Computed values

We ran transition-state theory with Eckart tunneling on PW6B95-D3(BJ)//ωB97X-D3(BJ) on the gas-phase abstraction SiH(N(CH3)2)3 + CH3 → Si(N(CH3)2)3 + CH4 and found that its log10 of the rate constant in cm³ molecule⁻¹ s⁻¹ (100 °C, high-pressure limit) is -15.7, its log10 of the rate constant in cm³ molecule⁻¹ s⁻¹ (200 °C, high-pressure limit) is -15.1, its log10 of the rate constant in cm³ molecule⁻¹ s⁻¹ (300 °C, high-pressure limit) is -14.6 and its log10 of the rate constant in cm³ molecule⁻¹ s⁻¹ (400 °C, high-pressure limit) is -14.3.
We ran transition-state theory with Eckart tunneling on PW6B95-D3(BJ)//ωB97X-D3(BJ) on the gas-phase oxidative addition RhCl3 + Cl2 → RhCl5 (remark: the same calculation in ωB97M-V missed its lab check on rates; a ground state's spin is unsure; part of the path wasn't followed, so the barrier may be higher; needs a change of spin, so may be far slower; another path, which needs no crossing of spins, may set the rate; may be far slower at low pressure) and found that its log10 of the rate constant in cm³ molecule⁻¹ s⁻¹ (100 °C, triplet path, high-pressure limit) is -15.9, its log10 of the rate constant in cm³ molecule⁻¹ s⁻¹ (200 °C, triplet path, high-pressure limit) is -15.3, its log10 of the rate constant in cm³ molecule⁻¹ s⁻¹ (300 °C, triplet path, high-pressure limit) is -14.9 and its log10 of the rate constant in cm³ molecule⁻¹ s⁻¹ (400 °C, triplet path, high-pressure limit) is -14.6.
We ran transition-state theory with Eckart tunneling on PBE0-D3(BJ)//ωB97X-D3(BJ) on gas-phase ligand exchange between SiH(OCH3)3 and SiH4 to form SiH2(OCH3)2 and SiH3OCH3 (remark: not checked against measurements; part of the path wasn't followed, so the barrier may be higher) and found that its log10 of the rate constant in cm³ molecule⁻¹ s⁻¹ (100 °C, high-pressure limit) is -28.5, its log10 of the rate constant in cm³ molecule⁻¹ s⁻¹ (200 °C, high-pressure limit) is -25.4, its log10 of the rate constant in cm³ molecule⁻¹ s⁻¹ (300 °C, high-pressure limit) is -23.4 and its log10 of the rate constant in cm³ molecule⁻¹ s⁻¹ (400 °C, high-pressure limit) is -21.9.
When the gas-phase protolysis Sn(CH3O)2Cl2 + CH3OH → Sn(CH3O)3Cl + HCl is calculated with transition-state theory with Eckart tunneling on CCSD(T)//ωB97X-D3(BJ) (remark: the same calculation in ωB97M-V missed its lab check on rates; its basis overbinds saddles with such heavy atoms, so the barrier is probably too low), the log10 of the rate constant in cm³ molecule⁻¹ s⁻¹ (100 °C, high-pressure limit) is -20.3, the log10 of the rate constant in cm³ molecule⁻¹ s⁻¹ (200 °C, high-pressure limit) is -19.1, the log10 of the rate constant in cm³ molecule⁻¹ s⁻¹ (300 °C, high-pressure limit) is -18.3 and the log10 of the rate constant in cm³ molecule⁻¹ s⁻¹ (400 °C, high-pressure limit) is -17.7.
We ran transition-state theory with Eckart tunneling on r²SCAN-D4//ωB97X-D3(BJ) on the gas-phase proton-transfer reaction Nb(CH3O)5 + N2H4 → Nb(NH2NH)(CH3O)4 + CH3OH (remark: the same calculation in ωB97M-V missed its lab check on rates) and found that its log10 of the rate constant in cm³ molecule⁻¹ s⁻¹ (100 °C, high-pressure limit) is -16.2, its log10 of the rate constant in cm³ molecule⁻¹ s⁻¹ (200 °C, high-pressure limit) is -16.0, its log10 of the rate constant in cm³ molecule⁻¹ s⁻¹ (300 °C, high-pressure limit) is -15.8 and its log10 of the rate constant in cm³ molecule⁻¹ s⁻¹ (400 °C, high-pressure limit) is -15.6.
We ran transition-state theory with Eckart tunneling on PW6B95-D3(BJ)//ωB97X-D3(BJ) on ZrF4 + GeH3 → ZrF3 + GeH3F (abstraction, gas phase) (remark: not checked against measurements) and found that its log10 of the rate constant in cm³ molecule⁻¹ s⁻¹ (100 °C, high-pressure limit) is -25.2, its log10 of the rate constant in cm³ molecule⁻¹ s⁻¹ (200 °C, high-pressure limit) is -22.0, its log10 of the rate constant in cm³ molecule⁻¹ s⁻¹ (300 °C, high-pressure limit) is -20.3 and its log10 of the rate constant in cm³ molecule⁻¹ s⁻¹ (400 °C, high-pressure limit) is -19.1.
We ran transition-state theory with Eckart tunneling on r²SCAN-D4//ωB97X-D3(BJ) on the gas-phase reaction between Ta(CH3)3Cl2 and atomic O yielding Ta(CH2)(CH3)2Cl2 and OH by abstraction (remark: not checked against measurements; in ωB97M-V at 300 °C it's limited by collisions, so only an upper bound; overstated, as the saddle lies below the reactants; the pair may be trapped as a complex) and found that its log10 of the rate constant in cm³ molecule⁻¹ s⁻¹ (100 °C, high-pressure limit) is -9.2, its log10 of the rate constant in cm³ molecule⁻¹ s⁻¹ (200 °C, high-pressure limit) is -9.2, its log10 of the rate constant in cm³ molecule⁻¹ s⁻¹ (300 °C, high-pressure limit) is -9.2 and its log10 of the rate constant in cm³ molecule⁻¹ s⁻¹ (400 °C, high-pressure limit) is -9.1.
We ran transition-state theory with Eckart tunneling on r²SCAN-D4//ωB97X-D3(BJ) on the oxidative addition [Rh(Me-amd)(CO)2] + CH4 → [RhH(Me-amd)(CH3)(CO)2] in the gas phase (Me-amd: N,N'-dimethylacetamidinate) (remark: the same calculation in ωB97M-V missed its lab check on rates; may be far slower at low pressure) and found that its log10 of the rate constant in cm³ molecule⁻¹ s⁻¹ (100 °C, high-pressure limit) is -33.7, its log10 of the rate constant in cm³ molecule⁻¹ s⁻¹ (200 °C, high-pressure limit) is -29.3, its log10 of the rate constant in cm³ molecule⁻¹ s⁻¹ (300 °C, high-pressure limit) is -26.3 and its log10 of the rate constant in cm³ molecule⁻¹ s⁻¹ (400 °C, high-pressure limit) is -24.2.
When the gas-phase reaction MoCp2 + Si(OH)(OSiH3)3 → MoH(OSi(OSiH3)3)Cp2 (second reactant: a molecular model of a lone silanol; surface modeled: silica) is calculated with transition-state theory with Eckart tunneling on PW6B95-D3(BJ)//ωB97X-D3(BJ) (remark: not checked against measurements; needs a change of spin, so may be far slower; another path, which needs no crossing of spins, may set the rate), the log10 of the rate constant in cm³ molecule⁻¹ s⁻¹ (100 °C, singlet path, high-pressure limit) is -18.6, the log10 of the rate constant in cm³ molecule⁻¹ s⁻¹ (200 °C, singlet path, high-pressure limit) is -18.4, the log10 of the rate constant in cm³ molecule⁻¹ s⁻¹ (300 °C, singlet path, high-pressure limit) is -18.2 and the log10 of the rate constant in cm³ molecule⁻¹ s⁻¹ (400 °C, singlet path, high-pressure limit) is -18.0.
When the gas-phase ligand exchange WH2Cp2 + AlI3 → WHCp2I + AlHI2 is calculated with transition-state theory with Eckart tunneling on PW6B95-D3(BJ)//ωB97X-D3(BJ) (remark: not checked against measurements; the pair may be trapped as a complex), the log10 of the rate constant in cm³ molecule⁻¹ s⁻¹ (100 °C, high-pressure limit) is -18.7, the log10 of the rate constant in cm³ molecule⁻¹ s⁻¹ (200 °C, high-pressure limit) is -18.2, the log10 of the rate constant in cm³ molecule⁻¹ s⁻¹ (300 °C, high-pressure limit) is -17.9 and the log10 of the rate constant in cm³ molecule⁻¹ s⁻¹ (400 °C, high-pressure limit) is -17.6.
We ran transition-state theory with Eckart tunneling on r²SCAN-D4//ωB97X-D3(BJ) on the gas-phase ligand exchange Al(CH3)2Cl + SnCl4 → Al(CH3)Cl2 + Sn(CH3)Cl3 (remark: not checked against measurements; overstated, as the saddle lies below the reactants) and found that its log10 of the rate constant in cm³ molecule⁻¹ s⁻¹ (100 °C, high-pressure limit) is -14.4, its log10 of the rate constant in cm³ molecule⁻¹ s⁻¹ (200 °C, high-pressure limit) is -14.5, its log10 of the rate constant in cm³ molecule⁻¹ s⁻¹ (300 °C, high-pressure limit) is -14.6 and its log10 of the rate constant in cm³ molecule⁻¹ s⁻¹ (400 °C, high-pressure limit) is -14.6.
When gas-phase ligand exchange between Ni(CH2CHCH2)2 and GeH4 to form NiH(CH2CHCH2) and GeH3CH2CHCH2 is calculated with transition-state theory with Eckart tunneling on PW6B95-D3(BJ)//ωB97X-D3(BJ) (remark: not checked against measurements), the log10 of the rate constant in cm³ molecule⁻¹ s⁻¹ (100 °C, high-pressure limit) is -27.8, the log10 of the rate constant in cm³ molecule⁻¹ s⁻¹ (200 °C, high-pressure limit) is -23.5, the log10 of the rate constant in cm³ molecule⁻¹ s⁻¹ (300 °C, high-pressure limit) is -21.5 and the log10 of the rate constant in cm³ molecule⁻¹ s⁻¹ (400 °C, high-pressure limit) is -20.2.
We ran transition-state theory with Eckart tunneling on PW6B95-D3(BJ)//ωB97X-D3(BJ) on the gas-phase proton-transfer reaction RhF6 + CH3OH → Rh(CH3O)F5 + HF (remark: the same calculation in ωB97M-V missed its lab check on rates; in ωB97M-V at 300 °C it's limited by collisions, so only an upper bound; a structure keeps a stray imaginary mode; needs a change of spin, so may be far slower; overstated, as the saddle lies below the reactants) and found that its log10 of the rate constant in cm³ molecule⁻¹ s⁻¹ (100 °C, quartet path, high-pressure limit) is -9.4, its log10 of the rate constant in cm³ molecule⁻¹ s⁻¹ (200 °C, quartet path, high-pressure limit) is -9.3, its log10 of the rate constant in cm³ molecule⁻¹ s⁻¹ (300 °C, quartet path, high-pressure limit) is -9.3 and its log10 of the rate constant in cm³ molecule⁻¹ s⁻¹ (400 °C, quartet path, high-pressure limit) is -9.3.
When the gas-phase ligand exchange NbH3Cp2 + SiH2Cl2 → NbH2Cp2Cl + SiH3Cl is calculated with transition-state theory with Eckart tunneling on ωB97M-V//ωB97X-D3(BJ) (remark: not checked against measurements; part of the path wasn't followed, so the barrier may be higher), the log10 of the rate constant in cm³ molecule⁻¹ s⁻¹ (100 °C, high-pressure limit) is -28.2, the log10 of the rate constant in cm³ molecule⁻¹ s⁻¹ (200 °C, high-pressure limit) is -25.4, the log10 of the rate constant in cm³ molecule⁻¹ s⁻¹ (300 °C, high-pressure limit) is -23.5 and the log10 of the rate constant in cm³ molecule⁻¹ s⁻¹ (400 °C, high-pressure limit) is -22.2.
We ran transition-state theory with Eckart tunneling on r²SCAN-D4//ωB97X-D3(BJ) on the gas-phase proton-transfer reaction BBr3 + CH3CH(CH3)OH → BBr2OCH(CH3)2 + HBr (remark: the same calculation in ωB97M-V missed its lab check on rates) and found that its log10 of the rate constant in cm³ molecule⁻¹ s⁻¹ (100 °C, high-pressure limit) is -14.0, its log10 of the rate constant in cm³ molecule⁻¹ s⁻¹ (200 °C, high-pressure limit) is -14.3, its log10 of the rate constant in cm³ molecule⁻¹ s⁻¹ (300 °C, high-pressure limit) is -14.4 and its log10 of the rate constant in cm³ molecule⁻¹ s⁻¹ (400 °C, high-pressure limit) is -14.5.
When gas-phase ligand exchange between InF3 and SiCl4 to form InClF2 and SiCl3F is calculated with transition-state theory with Eckart tunneling on ωB97M-V//ωB97X-D3(BJ) (remark: not checked against measurements; part of the path wasn't followed, so the barrier may be higher; overstated, as the saddle lies below the reactants), the log10 of the rate constant in cm³ molecule⁻¹ s⁻¹ (100 °C, high-pressure limit) is -11.0, the log10 of the rate constant in cm³ molecule⁻¹ s⁻¹ (200 °C, high-pressure limit) is -11.7, the log10 of the rate constant in cm³ molecule⁻¹ s⁻¹ (300 °C, high-pressure limit) is -12.1 and the log10 of the rate constant in cm³ molecule⁻¹ s⁻¹ (400 °C, high-pressure limit) is -12.4.
We ran transition-state theory with Eckart tunneling on r²SCAN-D4//ωB97X-D3(BJ) on the gas-phase proton-transfer reaction HfCl3F + HCl → HfCl4 + HF (remark: the same calculation in ωB97M-V missed its lab check on rates) and found that its log10 of the rate constant in cm³ molecule⁻¹ s⁻¹ (100 °C, high-pressure limit) is -15.3, its log10 of the rate constant in cm³ molecule⁻¹ s⁻¹ (200 °C, high-pressure limit) is -14.8, its log10 of the rate constant in cm³ molecule⁻¹ s⁻¹ (300 °C, high-pressure limit) is -14.5 and its log10 of the rate constant in cm³ molecule⁻¹ s⁻¹ (400 °C, high-pressure limit) is -14.3.
When the gas-phase proton-transfer reaction MoO2Cl2 + CH3SH → MoO2(CH3S)Cl + HCl is calculated with transition-state theory with Eckart tunneling on CCSD(T)//ωB97X-D3(BJ) (remark: the same calculation in ωB97M-V missed its lab check on rates; its basis overbinds saddles with such heavy atoms, so the barrier is probably too low), the log10 of the rate constant in cm³ molecule⁻¹ s⁻¹ (100 °C, high-pressure limit) is -22.3, the log10 of the rate constant in cm³ molecule⁻¹ s⁻¹ (200 °C, high-pressure limit) is -20.7, the log10 of the rate constant in cm³ molecule⁻¹ s⁻¹ (300 °C, high-pressure limit) is -19.6 and the log10 of the rate constant in cm³ molecule⁻¹ s⁻¹ (400 °C, high-pressure limit) is -18.7.
When the gas-phase ligand exchange SiH(CH2CH3)(CH3)2 + Zn(C2H5)2 → SiH(CH2CH3)2(CH3) + Zn(C2H5)(CH3) is calculated with transition-state theory with Eckart tunneling on PBE0-D3(BJ)//ωB97X-D3(BJ) (remark: not checked against measurements), the log10 of the rate constant in cm³ molecule⁻¹ s⁻¹ (100 °C, high-pressure limit) is -42.2, the log10 of the rate constant in cm³ molecule⁻¹ s⁻¹ (200 °C, high-pressure limit) is -36.9, the log10 of the rate constant in cm³ molecule⁻¹ s⁻¹ (300 °C, high-pressure limit) is -33.4 and the log10 of the rate constant in cm³ molecule⁻¹ s⁻¹ (400 °C, high-pressure limit) is -30.9.
When the gas-phase oxidative addition of Si2H6 to IrH(CO)3 to form IrH(SiH3)2(CO)3 is calculated with transition-state theory with Eckart tunneling on PBE0-D3(BJ)//ωB97X-D3(BJ) (remark: the same calculation in ωB97M-V missed its lab check on rates; may be far slower at low pressure), the log10 of the rate constant in cm³ molecule⁻¹ s⁻¹ (100 °C, high-pressure limit) is -15.8, the log10 of the rate constant in cm³ molecule⁻¹ s⁻¹ (200 °C, high-pressure limit) is -15.6, the log10 of the rate constant in cm³ molecule⁻¹ s⁻¹ (300 °C, high-pressure limit) is -15.4 and the log10 of the rate constant in cm³ molecule⁻¹ s⁻¹ (400 °C, high-pressure limit) is -15.2.
When the gas-phase protolysis Si(CH3)3(N(CH3)2) + CH3SH → Si(CH3)2(N(CH3)2)(SCH3) + CH4 is calculated with transition-state theory with Eckart tunneling on PW6B95-D3(BJ)//ωB97X-D3(BJ) (remark: the same calculation in ωB97M-V missed its lab check on rates), the log10 of the rate constant in cm³ molecule⁻¹ s⁻¹ (100 °C, high-pressure limit) is -42.9, the log10 of the rate constant in cm³ molecule⁻¹ s⁻¹ (200 °C, high-pressure limit) is -37.1, the log10 of the rate constant in cm³ molecule⁻¹ s⁻¹ (300 °C, high-pressure limit) is -33.3 and the log10 of the rate constant in cm³ molecule⁻¹ s⁻¹ (400 °C, high-pressure limit) is -30.6.
When the gas-phase protolysis RuF5 + H2O2 → Ru(OOH)F4 + HF is calculated with transition-state theory with Eckart tunneling on PBE0-D3(BJ)//ωB97X-D3(BJ) (ωB97X-V for some structures) (remark: the same calculation in ωB97M-V missed its lab check on rates; overstated, as the saddle lies below the reactants), the log10 of the rate constant in cm³ molecule⁻¹ s⁻¹ (100 °C, high-pressure limit) is -12.0, the log10 of the rate constant in cm³ molecule⁻¹ s⁻¹ (200 °C, high-pressure limit) is -12.3, the log10 of the rate constant in cm³ molecule⁻¹ s⁻¹ (300 °C, high-pressure limit) is -12.4 and the log10 of the rate constant in cm³ molecule⁻¹ s⁻¹ (400 °C, high-pressure limit) is -12.5.
We ran transition-state theory with Eckart tunneling on ωB97M-V//ωB97X-D3(BJ) on the gas-phase oxidative addition of CH3OH to IrH(PF3)3 to form IrH2(CH3O)(PF3)3 (remark: this method missed its lab check on rates; in ωB97M-V at 300 °C it's limited by the product's own Gibbs energy, so only an upper bound; a species has a lower, rearranged form; needs a change of spin, so may be far slower; may be far slower at low pressure; a path in another spin may be far faster; strong spin-orbit coupling is left out; a species is a high-lying triplet, not what would really form) and found that its log10 of the rate constant in cm³ molecule⁻¹ s⁻¹ (100 °C, singlet path, high-pressure limit) is -50.7, its log10 of the rate constant in cm³ molecule⁻¹ s⁻¹ (200 °C, singlet path, high-pressure limit) is -42.8, its log10 of the rate constant in cm³ molecule⁻¹ s⁻¹ (300 °C, singlet path, high-pressure limit) is -37.7 and its log10 of the rate constant in cm³ molecule⁻¹ s⁻¹ (400 °C, singlet path, high-pressure limit) is -34.0.
We ran transition-state theory with Eckart tunneling on PW6B95-D3(BJ)//ωB97X-D3(BJ) on the gas-phase abstraction Ni(Me-amd)2 + CH3 → Ni(CH3NC(CH2)NCH3)(Me-amd) + CH4 (Me-amd: N,N'-dimethylacetamidinate) (remark: not checked against measurements) and found that its log10 of the rate constant in cm³ molecule⁻¹ s⁻¹ (100 °C, high-pressure limit) is -17.1, its log10 of the rate constant in cm³ molecule⁻¹ s⁻¹ (200 °C, high-pressure limit) is -16.4, its log10 of the rate constant in cm³ molecule⁻¹ s⁻¹ (300 °C, high-pressure limit) is -15.9 and its log10 of the rate constant in cm³ molecule⁻¹ s⁻¹ (400 °C, high-pressure limit) is -15.4.